First-principles data

r2SCAN run on LuScN2 (R3m) finished: ΔHf = -2.1 eV/atom
r²SCAN+D3(BJ) run on Hf2TaSe3Te3 (P3m1) finished: frequency of the lowest Γ-point optical mode (negative values denote imaginary frequencies) = 17.80 cm⁻¹